With r2SCAN+rVV10, we obtain for one Ne atom on free-standing monolayer 1H-WS2 with a vacancy of one W and three of its S neighbours (cut from the upper face) (activated complex for permeation) (remark: the defect has reconstructed, with an atom moved to another site) a harmonic wavenumber of the guest with the sheet held still (highest mode) of 330 cm-1 and a harmonic wavenumber of the guest with the sheet held still (2nd highest mode) of 232 cm-1.
Calculations on one O atom on free-standing graphene with a divacancy whose 4 rim atoms each carry one H (in the landing configuration) with r2SCAN+rVV10 yield a harmonic wavenumber of the guest with the sheet held still (highest mode) of 705 cm-1, a harmonic wavenumber of the guest with the sheet held still (2nd highest mode) of 462 cm-1 and a harmonic wavenumber of the guest with the sheet held still (3rd highest mode) of 383 cm-1.
Calculations on single S atom on free-standing 1L h-BN with a four-atom vacancy of one B plus its three first neighbours (in the landing configuration) with r2SCAN+rVV10 yield a harmonic wavenumber of the guest with the sheet held still (highest mode) of 456 cm-1, a harmonic wavenumber of the guest with the sheet held still (2nd highest mode) of 440 cm-1 and a harmonic wavenumber of the guest with the sheet held still (3rd highest mode) of 174 cm-1.
With r2SCAN+rVV10, we obtain for one N2 molecule on freestanding 1H-MoS2 monolayer with a Mo-centred vacancy complex that removes all six bonded S (activated complex for permeation) (remark: the gas bonds to the opening on its way, and may stay there; the molecule can also react with the sheet) a harmonic wavenumber of the guest with the sheet held still (highest mode) of 2414 cm-1, a harmonic wavenumber of the guest with the sheet held still (2nd highest mode) of 218 cm-1 and a harmonic wavenumber of the guest with the sheet held still (3rd highest mode) of 139 cm-1.
Calculations on He/1H-MoTe2 (one He atom, pristine free-standing monolayer) (activated complex for permeation) with r2SCAN+rVV10 yield a harmonic wavenumber of the guest with the sheet held still (highest mode) of 662 cm-1, a harmonic wavenumber of the guest with the sheet held still (2nd highest mode) of 552 cm-1 and an imaginary wavenumber along the path with the sheet held still of 345 cm-1.
With r2SCAN+rVV10, we obtain for one Si atom on free-standing graphene with a V6 pore whose 6 edge carbons are each capped by one F (in the landing configuration) a harmonic wavenumber of the guest with the sheet held still (highest mode) of 459 cm-1, a harmonic wavenumber of the guest with the sheet held still (2nd highest mode) of 147 cm-1 and a harmonic wavenumber of the guest with the sheet held still (3rd highest mode) of 110 cm-1.